DFT results

O at the [1$\bar{2}$10](10$\bar{1}$1) STGB in hcp Ti (tilt axis [1$\bar{2}$10], boundary plane (10$\bar{1}$1)) (one solute atom per 0.78 nm²) was studied in DFT-PBEsol (remark: the same calculation in r2SCAN missed its lab check), where its segregation energy from an interstitial site in bulk Ti (negative if bound) (most stable site) equals -0.03 eV.